Task: estimate the PBEsol result for La2PdCu3Al4 (P-4m2, #115).
Answer: density of states within about 0.4 eV of the Fermi energy 0.660 states/eV per atom

Q: What does vdW-DF3-opt1 give for a (101) slab of CrIr (P4/mmm, #123) (8.6 Å slab)?
A: The density of states within about 0.2 eV of the Fermi energy is 1.066 states/eV per atom.

Task: estimate the optPBE-vdW result for a vanadium substitutional on Nb in fergusonite yttrium orthoniobate (1 out of 4).
Answer: substitution energy 1.3 eV

Task: estimate the r2SCAN result for the V(Zr) (q = 0) defect (next to 4 Cu and 3 P) in Zr2CuP (Amm2, #38) (simulation box of 28 atoms).
Answer: density of states within about 0.4 eV of the Fermi energy 0.601 states/eV per atom